Computed values

SiC: 4H-SiC with 1 O added, and 2 C and 1 Si removed, in charge state +2, structure fff254; PBEsol; energy from the start -2.67 eV
HfO2: monoclinic HfO2 with 3 C and 1 Ti added, and 1 Hf and 1 O removed, in charge state +2, structure 029fd2; r²SCAN; energy from the start -1.25 eV
Si: the Si(001) surface with 3 Ge and 1 Si added, structure bf2227; PBEsol; energy from the start -0.34 eV
Cu: the Cu(100) surface with 2 Cu and 1 Si added, structure b10859; PBEsol; energy from the start -0.73 eV
SiO2: α-quartz with 1 B, 1 Na and 1 H added, and 1 O removed, in charge state +2, structure b1a4ec; PBEsol; energy from the start -3.60 eV
TiN: the TiN(001) surface with 2 O and 1 H added, and 1 N removed, structure bc19de; PBEsol; energy from the start 0.30 eV
MoS2: monolayer MoS2 with 2 Mo and 1 Pd added, structure 09b375; PBEsol; energy from the start -2.49 eV
Al2O3: α-Al2O3 with 1 Al, 1 F and 2 N added, and 3 O removed, in charge state +2, structure 3cfcc1; r²SCAN; energy from the start -0.30 eV
Ge: germanium with 4 O and 1 Sn added, and 1 Ge removed, structure 5d3322; PBEsol; energy from the start -1.57 eV
ZrO2: monoclinic ZrO2 with 3 C and 1 H added, and 2 O removed, in charge state +1, structure 61a56d; PBEsol; energy from the start 0.80 eV